{"formula": "Mg3Sc4Ru", "sg": "P4/mmm", "case": "(110) surface, 11.4 Å film", "xc": "r2SCAN", "surface energy per unit area [J/m^2]": 1.33}
{"formula": "hexagonal VCsI₃ (101̄0)", "sg": "P6₃/mmc, hexagonal", "case": "6.9 Å thick layer", "xc": "PBEsol+U", "remark": "not the ground state; doubtful: it includes the strain energy of another functional's geometry", "surface energy per unit area [J/m^2]": 0.07}